Simulation summary

formula	symmetry	system	method	remark	vertical photoluminescence energy for electron capture at charge 0 [eV]	vertical photoionization energy for hole emission from charge state 0 [eV]
o-HfO$_2$	Pca2$_1$	Lu substitutional on Hf (LuHf), M$_{tot}$ = 1 μ_B at q = 0, M$_{tot}$ = 0 μ_B at q = -1	r2SCAN meta-GGA	the same atoms are lower as another defect; such energies were too low in their lab check	4.11	0.83